Calculated properties

1. rhombohedral GeNiO$_3$ in R-3, No. 148: HSE06 net magnetic moment 0.40 μB/atom
2. CoCu2 in P2/m, (110) surface, 8.5 Å film: PBEsol net magnetic moment 0.54 μB/atom